Relaxed structures from a DFT study of the reaction O-Ni(acac)* + H2O → O-Ni(OH)* + Hacac (co-reactant's ligand exchange; following O-H* + Ni(acac)2 → O-Ni(acac)* + Hacac; the grafted Ni is bonded to one O and one OH of the surface) on α-cristobalite SiO2(101) with 4.9 single silanols per nm²

They can include metastable forms and reference structures, such as a clean host or a free molecule. Learned potentials proposed many of the starting structures, and made any amorphous part.

A slab (C5H22NiO66Si32, net moment 2 μB), relaxed in r2SCAN+rVV10 with the first 40 atoms held:
126
Lattice="12.8567 0 0 -2.0524 12.6918 0 0 0 27.5" pbc="T T F"
H 7.08 2.814 6
H 3.353 5.987 6
H -0.375 9.16 6
H 8.755 12.333 6
H 1.73 0.184 6.474
H 10.859 3.357 6.474
H 7.132 6.53 6.474
H 3.405 9.703 6.474
O 5.86 1.102 7.332
O 2.133 4.275 7.332
O 11.262 7.448 7.332
O 7.535 10.621 7.332
Si 6.589 2.542 7.355
Si 2.862 5.715 7.355
Si -0.866 8.888 7.355
Si 8.264 12.061 7.355
Si 2.254 0.294 7.843
O 9.266 0.518 7.774
Si 11.383 3.467 7.843
O 5.539 3.691 7.774
Si 7.656 6.64 7.843
O 1.812 6.864 7.774
Si 3.929 9.813 7.843
O 10.942 10.037 7.774
O 0 2.816 7.898
O 9.129 5.989 7.898
O 5.402 9.162 7.898
O 1.675 12.335 7.898
Si 5.232 0.017 8.345
O 2.383 1.84 8.29
Si 1.505 3.19 8.345
O 11.512 5.013 8.29
Si 10.634 6.363 8.345
O 7.785 8.186 8.29
Si 6.907 9.536 8.345
O 4.058 11.358 8.29
O 7.806 2.577 8.414
O 4.078 5.75 8.414
O 0.351 8.923 8.414
O 9.48 12.096 8.414
Si 9.107 1.719 8.853
O 10.407 2.677 8.865
Si 5.379 4.895 8.853
O 6.681 5.85 8.863
Si 1.65 8.064 8.853
O 2.953 9.019 8.862
Si 10.78 11.237 8.855
O -0.777 12.195 8.863
O 5.212 0.65 9.832
O 1.519 3.84 9.818
O 10.647 7.006 9.824
O 6.949 10.187 9.818
O 1.463 7.471 10.343
O 10.577 10.657 10.347
O 8.929 1.147 10.359
O 5.208 4.339 10.361
O 0.053 2.198 11.249
O 5.431 8.56 11.21
Si 6.249 9.955 11.241
Si 4.539 0.456 11.288
Si 0.836 3.617 11.257
O 9.171 5.375 11.259
Si 9.968 6.787 11.264
O 1.686 11.751 11.329
O 5.245 11.185 11.544
O 3.583 1.711 11.628
O -0.186 4.831 11.57
O 8.955 8.003 11.587
Si 9.401 1.376 11.893
Si 5.657 4.587 11.898
Si 1.918 7.729 11.879
Si 11.066 10.873 11.881
O -0.34 10.238 12.125
O 10.867 0.78 12.177
O 7.117 3.966 12.201
O 5.787 6.16 12.249
O 3.392 7.117 12.152
O 2.042 9.294 12.208
O -1.673 12.447 12.227
O 9.487 2.944 12.257
O 5.751 0.481 12.377
Si 12.427 1.138 12.385
O 1.986 3.661 12.389
Si 8.673 4.33 12.398
O 11.121 6.805 12.399
Si 4.931 7.523 12.361
O 7.383 9.97 12.395
Si 1.196 10.664 12.459
Si -0.404 5.945 12.729
Si 8.722 9.121 12.738
Si 5.012 12.306 12.677
O 8.341 0.585 12.84
Si 3.321 2.832 12.777
O 0.864 6.94 12.827
O 9.981 10.124 12.831
O 4.587 3.844 12.851
O 5.179 8.243 13.811
O -0.167 1.798 13.851
O 8.934 4.988 13.868
O 1.427 11.223 13.921
O -0.754 5.205 14.142
H 6.085 8.175 14.144
O 4.681 11.502 14.095
H 0.745 1.747 14.174
O 2.983 2.18 14.213
H 9.857 4.975 14.162
O 8.366 8.392 14.153
H 5.038 10.605 14.175
H -0.33 4.358 14.314
H 8.777 7.538 14.326
H 3.697 1.665 14.655
Ni 2.823 11.607 15.048
H 6.375 3.068 15.073
O 4.984 0.815 15.364
C 5.968 2.834 16.061
H 4.987 3.312 16.114
C 5.817 1.351 16.183
O 3.702 11.136 16.671
H 6.621 3.249 16.825
C 6.551 0.638 17.129
C 4.403 11.945 17.354
H 7.214 1.202 17.769
H 5.863 10.587 18.085
C 5.17 11.329 18.487
H 4.477 10.796 19.139
H 5.724 12.065 19.065

A slab (C5H22NiO66Si32, net moment 2 μB), relaxed in r2SCAN+rVV10 with the first 40 atoms held:
126
Lattice="12.8567 0 0 -2.0524 12.6918 0 0 0 27.5" pbc="T T F"
H 7.08 2.814 6
H 3.353 5.987 6
H -0.375 9.16 6
H 8.755 12.333 6
H 1.73 0.184 6.474
H 10.859 3.357 6.474
H 7.132 6.53 6.474
H 3.405 9.703 6.474
O 5.86 1.102 7.332
O 2.133 4.275 7.332
O 11.262 7.448 7.332
O 7.535 10.621 7.332
Si 6.589 2.542 7.355
Si 2.862 5.715 7.355
Si -0.866 8.888 7.355
Si 8.264 12.061 7.355
Si 2.254 0.294 7.843
O 9.266 0.518 7.774
Si 11.383 3.467 7.843
O 5.539 3.691 7.774
Si 7.656 6.64 7.843
O 1.812 6.864 7.774
Si 3.929 9.813 7.843
O 10.942 10.037 7.774
O 0 2.816 7.898
O 9.129 5.989 7.898
O 5.402 9.162 7.898
O 1.675 12.335 7.898
Si 5.232 0.017 8.345
O 2.383 1.84 8.29
Si 1.505 3.19 8.345
O 11.512 5.013 8.29
Si 10.634 6.363 8.345
O 7.785 8.186 8.29
Si 6.907 9.536 8.345
O 4.058 11.358 8.29
O 7.806 2.577 8.414
O 4.078 5.75 8.414
O 0.351 8.923 8.414
O 9.48 12.096 8.414
Si 9.107 1.719 8.854
O 10.407 2.676 8.865
Si 5.379 4.895 8.853
O 6.681 5.85 8.863
Si 1.65 8.064 8.854
O 2.953 9.019 8.862
Si 10.779 11.237 8.854
O -0.777 12.194 8.863
O 5.213 0.65 9.832
O 1.519 3.838 9.82
O 10.647 7.005 9.824
O 6.951 10.186 9.817
O 1.463 7.473 10.344
O 10.575 10.656 10.346
O 8.928 1.147 10.358
O 5.208 4.339 10.361
O 5.434 8.555 11.207
Si 6.25 9.952 11.24
Si 4.539 0.45 11.288
O 0.052 2.195 11.25
Si 0.836 3.613 11.258
O 9.175 5.37 11.258
Si 9.969 6.783 11.264
O 1.686 11.746 11.323
O 5.244 11.18 11.541
O 3.582 1.705 11.631
O -0.185 4.827 11.572
O 8.954 7.997 11.588
Si 9.399 1.372 11.893
Si 5.658 4.585 11.898
Si 1.919 7.729 11.879
Si 11.065 10.87 11.879
O 3.393 7.116 12.15
O -0.34 10.234 12.121
O 10.865 0.776 12.175
O 7.118 3.965 12.199
O 2.042 9.292 12.213
O -1.674 12.443 12.228
O 9.485 2.939 12.261
O 5.787 6.158 12.253
O 5.749 0.471 12.378
Si 12.425 1.134 12.385
O 1.986 3.655 12.392
Si 8.674 4.326 12.398
O 11.123 6.803 12.399
Si 4.932 7.522 12.359
O 7.383 9.966 12.395
Si 1.195 10.663 12.456
Si -0.402 5.942 12.73
Si 8.721 9.117 12.738
Si 5.011 12.297 12.678
O 8.338 0.579 12.839
Si 3.322 2.827 12.778
O 4.587 3.841 12.849
O 0.866 6.938 12.827
O 9.982 10.119 12.83
O 5.179 8.247 13.807
O -0.17 1.792 13.852
O 8.933 4.986 13.868
O 1.421 11.229 13.916
O -0.753 5.205 14.144
H 6.085 8.177 14.143
O 4.683 11.489 14.092
H 0.74 1.74 14.177
O 2.987 2.178 14.217
H 9.856 4.972 14.163
O 8.364 8.39 14.154
H 5.035 10.588 14.165
H -0.327 4.359 14.319
H 8.776 7.537 14.329
H 3.698 1.655 14.651
H 6.424 3.034 15.049
Ni 2.817 11.597 15.045
O 4.991 0.802 15.347
C 5.989 2.817 16.029
H 5.01 3.302 16.048
C 5.827 1.336 16.164
O 3.688 11.126 16.671
H 6.627 3.237 16.803
C 6.553 0.624 17.116
C 4.394 11.934 17.352
H 7.221 1.187 17.752
H 5.853 10.584 18.098
C 5.151 11.321 18.492
H 4.452 10.782 19.134
H 5.693 12.058 19.079

A slab (H16NiO65Si32, net moment 2 μB), relaxed in r2SCAN+rVV10 with the first 40 atoms held:
114
Lattice="12.8567 0 0 -2.0524 12.6918 0 0 0 27.5" pbc="T T F"
H 7.08 2.814 6
H 3.353 5.987 6
H -0.375 9.16 6
H 8.755 12.333 6
H 1.73 0.184 6.474
H 10.859 3.357 6.474
H 7.132 6.53 6.474
H 3.405 9.703 6.474
O 5.86 1.102 7.332
O 2.133 4.275 7.332
O 11.262 7.448 7.332
O 7.535 10.621 7.332
Si 6.589 2.542 7.355
Si 2.862 5.715 7.355
Si -0.866 8.888 7.355
Si 8.264 12.061 7.355
Si 2.254 0.294 7.843
O 9.266 0.518 7.774
Si 11.383 3.467 7.843
O 5.539 3.691 7.774
Si 7.656 6.64 7.843
O 1.812 6.864 7.774
Si 3.929 9.813 7.843
O 10.942 10.037 7.774
O 0 2.816 7.898
O 9.129 5.989 7.898
O 5.402 9.162 7.898
O 1.675 12.335 7.898
Si 5.232 0.017 8.345
O 2.383 1.84 8.29
Si 1.505 3.19 8.345
O 11.512 5.013 8.29
Si 10.634 6.363 8.345
O 7.785 8.186 8.29
Si 6.907 9.536 8.345
O 4.058 11.358 8.29
O 7.806 2.577 8.414
O 4.078 5.75 8.414
O 0.351 8.923 8.414
O 9.48 12.096 8.414
Si 9.107 1.721 8.848
O 10.408 2.676 8.864
Si 5.375 4.89 8.853
O 6.678 5.845 8.864
Si 1.651 8.065 8.855
O 2.953 9.022 8.863
Si 10.78 11.239 8.852
O -0.774 12.194 8.863
O 5.277 0.662 9.822
O 1.538 3.841 9.819
O 10.63 7.001 9.829
O 6.91 10.163 9.833
O 8.929 1.138 10.346
O 5.164 4.288 10.336
O 1.47 7.496 10.357
O 10.584 10.677 10.352
Si 4.576 0.406 11.244
O 0.071 2.194 11.225
O 1.752 11.681 11.201
Si 0.866 3.605 11.261
O 9.169 5.394 11.3
Si 9.978 6.797 11.291
O 5.474 8.52 11.315
Si 6.274 9.922 11.292
O 3.56 1.612 11.571
O -0.14 4.818 11.598
O 8.991 8.029 11.635
O 5.255 11.145 11.629
Si 9.428 1.391 11.865
Si 5.656 4.494 11.867
Si 1.945 7.707 11.893
Si 11.085 10.899 11.878
O 10.885 0.763 12.136
O 7.125 3.861 12.076
O -0.308 10.266 12.098
O 9.534 2.956 12.217
O 5.781 6.058 12.22
O 3.409 7.087 12.152
O -1.633 12.47 12.238
O 2.062 9.276 12.27
O 5.734 0.425 12.389
Si 12.434 1.147 12.365
O 2.024 3.599 12.393
Si 8.647 4.302 12.383
O 11.161 6.793 12.393
Si 4.966 7.436 12.425
O 7.44 9.989 12.405
Si 1.231 10.666 12.369
Si 3.338 2.721 12.735
Si 5.047 12.329 12.695
O 8.364 0.614 12.822
O 4.613 3.709 12.83
Si -0.378 5.932 12.754
O 0.887 6.938 12.845
Si 8.777 9.149 12.796
O 10.039 10.156 12.854
O -0.202 1.832 13.828
O 1.521 11.367 13.794
O 8.746 4.889 13.886
O 5.327 7.972 13.899
O 3.007 1.95 14.133
H 3.273 1.022 14.182
H 0.703 1.803 14.167
O -0.686 5.202 14.173
H 9.609 5.16 14.217
O 4.746 11.662 14.197
H -0.433 4.277 14.264
O 8.6 8.497 14.263
H 7.76 8.053 14.427
H 4.733 8.518 14.475
H 5.451 11.15 14.614
Ni 2.961 10.842 14.737
O 3.865 9.483 15.495
H 3.358 8.91 16.079
